Within r2SCAN+rVV10, P63mc AlN(10-10) on I-42d CuAlS2(101) is found to have a work of separation of 1.61 J/m² and an interface dipole of -1.35 eV. Within r2SCAN+rVV10, I41md TaP(001) on P4/nmm BaHfN2(001) (remark: this method failed a lab check: work of separation) is found to have a work of separation of 0.70 J/m².